Crystal, System, Theory, Remark, Result
Al2O3 film on a cation-terminated (001) In0.5Ga0.5As substrate, Ga atom (bonded to 1 O at 1.83 Å and 2 As at 2.45 to 2.47 Å; 3.2 Å from the defect's centre; 0.6 Å into the In0.5Ga0.5As from the interface) at an O vacancy (charge 0; 0.8 Å into the amorphous Al2O3 from the interface) in a stack, HSE06 ΔSCF, atoms' shifts narrowly missed their lab check; one small model of the interface; the alloy is an ordered stand-in; atoms move off their sites, Ga 2p XPS chemical shift relative to the average binding energy inside defect-free In0.5Ga0.5As 0.84 eV
amorphous Ga-Zn oxide (Ga:Zn = 5:1), "Ga atom (neighbours O at 1.84, 1.84 and 1.86 Å; H at 1.62 Å; nearest metal Ga at 3.05 Å; 1.62 Å from the defect) at an O vacancy with one H 2.2 Å away (charge -1; as H on metal; the missing O was bonded to 2 Ga and 1 Zn; the metals nearest to the vacant site are Ga at 1.6 Å, Ga at 1.7 Å, Zn at 2.4 Å, Ga at 3.0 Å and Ga at 3.1 Å)", r2SCAN ΔSCF, "not checked against measurements; a learned potential made the glass; metals trap two of the electrons; without the cell's charged background, about 0.2 eV higher per unit of positive charge", core-electron binding energy shift ΔCEBE of Ga 2p from the Ga mean in the defect-free film 0.40 eV
amorphous In-Ga oxide (In:Ga = 1:5), "Ga atom (with a share of the trapped electrons; neighbours O at 1.89, 1.89 and 1.94 Å; nearest metal Ga at 2.49 Å; 4.55 Å from the defect) at an O vacancy holding one H (charge -1; as H on metal; the missing O was bonded to 3 Ga; nearest metals Ga at 1.6 Å, Ga at 1.8 Å, Ga at 2.5 Å, Ga at 3.4 Å and Ga at 3.6 Å)", r2SCAN ΔSCF, "not checked against measurements; a learned potential made the glass; metals trap two of the electrons, and in HSE06 such forms are almost never as stable as charge +1; without the cell's charged background, about 0.2 eV higher per unit of positive charge", core-electron binding energy shift ΔCEBE of Ga 2p from the Ga mean in the defect-free film -0.49 eV
non-crystalline In–Ga–Zn oxide with [In]:[Ga]:[Zn] = 1:4:1, "Ga atom (with a share of the trapped electrons; neighbours O at 1.88, 1.93 and 2.01 Å; nearest metal Zn at 2.54 Å; 1.52 Å from the defect) at an O vacancy (charge 0; the missing O was bonded to 1 In, 2 Ga and 1 Zn; nearest metals Ga at 1.5 Å, Zn at 1.8 Å, In at 2.3 Å, Ga at 2.8 Å and Zn at 3.1 Å)", HSE06 ΔSCF on r2SCAN geometries, not checked against measurements; a learned potential made the glass, core-electron binding energy shift ΔCEBE of Ga 2p from the Ga mean in the defect-free film -0.52 eV